First-principles data

## orthorhombic Hf4InGa (space group Cmmm)
r²SCAN results
cell length a: 4.820 Å
unit-cell parameter b: 10.71 Å
cell length c: 4.824 Å
mass per unit volume: 11.98 g cm⁻³
average nearest-neighbor distance: 2.973 Å
shortest bond length from In to its first coordination sphere: 2.974 Å

## triclinic AgGaSO (space group P1), P1 configuration, 55% heteroatomic pairs
r²SCAN results
mass per unit volume: 5.481 g cm⁻³
average nearest-neighbor distance: 2.104 Å
cell length a: 5.793 Å
unit-cell parameter b: 6.216 Å
cell length c: 7.667 Å

## monoclinic Al2NP (space group Cm)
PET-OMat-S (machine-learned potential) results
lowest zone-center optical phonon frequency (negative if imaginary): 98.50 cm-1

## CePt (space group Cmcm), +2.4% uniaxial strain along [100]
r²SCAN results
net magnetization: 0.40 μB/atom

## triclinic C4Br4S3 (space group P-1), -0.75% biaxial strain parallel to (010)
DSH results
calculated band gap: 3.93 eV

## orthorhombic Co3NiAl6 (space group Amm2)
HSE results
remark: doubtful: it includes the strain energy of another functional's geometry
E_form: -0.51 eV per atom

## rhombohedral TiCo2Al2 (space group R3m), -2% uniaxial deformation along [0001]
PET-OMat-S (machine-learned potential) results
average volume per atom: 13.4 Å³ per atom

## monoclinic SrTa2V2O11 (space group Cm)
GGA-PBEsol results
average volume per atom: 14.8 Å³ per atom